Simulation summary

Calculations on a Cd-for-Al substitution (Cd(Al)) (6-fold site) in monoclinic Al2 Ga1 In1 O6 in Cm, monoclinic (1 out of 6) with GGA-PBE yield an a-axis lattice constant of 12.85 Å, a b of 3.162 Å, a cell parameter along the c axis of 5.911 Å, a doped-site bond distance d_avg, averaged over the 6 nearest neighbours of 2.301 Å and a volume change per atom of 4.921 %. With GGA-PBEsol, we obtain for a Fe-for-W substitution (Fe(W)) in trigonal C1 Nb1 W1 in P3m1, trigonal (1 out of 9) an a-axis lattice constant of 3.069 Å, a cell parameter along the c axis of 4.738 Å, a doped-site bond distance d_avg, averaged over the 3 nearest neighbours of 2.023 Å and a volume change per atom of -1.059 %. With GGA-PBEsol, we obtain for monoclinic Al3 Ga3 N4 P2 in Cm, monoclinic an a-axis lattice constant of 12.57 Å, a b of 3.362 Å, a cell parameter along the c axis of 8.010 Å and a β (conventional cell) of 106.1 deg. With GGA-PBEsol, we obtain for trigonal Se1 Te1 Zn2 in P3m1, trigonal an a-axis lattice constant of 4.135 Å and a cell parameter along the c axis of 6.791 Å.